harmonic transition-state theory on optB88-vdW//rev-vdW-DF2 predicts that CH3C(CH)C(CH)CH3(a) → CH3C(C)C(CH)CH3(a) + H(a) on RuAl(110)-Al/Ru (remark: the same calculation in rev-vdW-DF2 missed its lab check on barriers) has a log10 of the forward rate constant in s⁻¹ (200 °C) of 12.4, a log10 of the forward rate constant in s⁻¹ (300 °C) of 12.6, a log10 of the forward rate constant in s⁻¹ (400 °C) of 12.7 and a log10 of the backward rate constant in s⁻¹ (300 °C, per site at unit coverages) of 8.3. rev-vdW-DF2 predicts that an ordered monolayer of the silanetriol C12H28O3Si (O-H* + R-Si(OH)3 → O-Si(OH)2R* + H2O, R = dodecyl) on hydroxylated m-HfO2(-111) (terminal OH: 2.3 per nm², bridging OH: 2.3 per nm²) (coverage 2.29 molecules nm⁻², 1 per surface cell) (remark: not checked against measurements; the silanes aren't cross-linked; protons moved, so the layer isn't quite the equation's product; includes a rearrangement of the surface) has a reaction energy per molecule (from the uncoated surface and the gas, negative if favourable) of -2.47 eV and a reaction energy per area (from the uncoated surface and the gas, negative if favourable) of -5.6 eV/nm². rev-vdW-DF2 gives the B in-diffusion saddle point at the (110)-oriented Cu surface (B coverage 1.8 atoms/nm², between the most stable surface site and the most stable subsurface site up to 2.15 Å deep) (remark: the saddle leads to a state with a displaced host atom) a height of B above the clean surface's top atoms of 0.08 Å, a distance from B to the nearest Cu of 1.96 Å and a Bader charge of B of -0.12 e. RPBE//rev-vdW-DF2 gives CH3OH(a) → CH2OH(a) + H(a) on Ru(10-15) precovered with 1.2 2,3-dimethylbutadiene/nm² (1.69 nm² cell, dmbd: 2,3-dimethylbutadiene) (remark: not checked against measurements) a reaction energy (each species adsorbed separately) of -0.36 eV.